DFT results

Q: What does r2SCAN+rVV10 give for vacancy-ordered double perovskite SnCs$_{2}$Cl$_{6}$?
A: The formation energy is -1.9 eV per atom.

Q: What does r²SCAN give for Pb3Zn3TeO6(PO4)2 (space group P321)?
A: The magnetization M is 0.0 μB per atom.